- Nd$_{2}$Ir$_{2}$O$_{7}$ in Fd$\bar{3}$m, #227, +4.5% biaxial strain in the (001) plane: PBE magnetic moment 0.56 μB/atom
- CoNi$_{2}$Cu$_{2}$ in R3m, #160, at 10 GPa: LDA magnetic moment 0.40 μB/atom
- ordered AlW$_{0.5}$Mo$_{0.5}$ in C2/m, #12, +2% biaxial strain in the (001) plane: PBEsol density of states within about 0.2 eV of the Fermi level 0.517 states/eV per atom, mean Fermi velocity 6.153 10⁵ m/s, energy relative to the unstrained cell 13.60 meV/atom, mean in-plane stress, positive in tension 7.095 GPa
- ZnSnPAs in I2$_{1}$2$_{1}$2$_{1}$, #24, -3% biaxial strain in the (001) plane: MACE-MPA-0 (machine-learned potential) energy relative to the unstrained cell 11.29 meV/atom, mean in-plane stress, positive in tension -2.436 GPa